harmonic transition-state theory on rev-vdW-DF2 gives the I-transfer step from adsorbed AlHI₂ to the Mo(110) surface, AlHI₂* → AlHI* + I* (remark: this method missed its lab check on barriers) a log10 of the reactive sticking probability at 300 °C of 0.0.